First-principles data

DFT (r2SCAN) predicts that Ru segregant at the N-terminated Cu(111)/WC-type TaN(0001) coincidence interface (site of lowest segregation energy, one solute atom per 0.66 nm², near-coincidence match of 4:3 surface cells, in-plane rotation 30°, misfit accommodated by straining TaN -0.6% and -0.6%) (remark: an idealized interface, with no sites tried inside the TaN) has a nearest N neighbour distance from the Ru solute of 2.05 angstrom, a nearest Cu neighbour distance from the Ru solute of 2.50 angstrom, a Ru solute charge from Bader analysis of 0.32 e, a Hirshfeld magnetic moment of the Ru solute of 0.00 μ_B and a Ru solute Voronoi volume of 11.0 Å^3.